Formula & Space group & Functional & Result \\
\hline
Pd$_{5}$Zn$_{4}$In & P4/mmm & r2SCAN & EFG V$_{zz}$ (In) -5.16 ×10²¹ V/m²; EFG asymmetry (In) 0.00; In NQCC (absolute value) 96.3 MHz; highest-frequency In NQR line 16.1 MHz \\
AgBiO$_{3}$ & R-3 & r2SCAN & EFG V$_{zz}$ (Ag) 2.16 ×10²¹ V/m²; EFG asymmetry (Ag) 0.00; EFG V$_{zz}$ (Bi) 12.3 ×10²¹ V/m²; EFG asymmetry (Bi) 0.00; Bi NQCC (absolute value) 126 MHz; highest-frequency Bi NQR line 21.0 MHz \\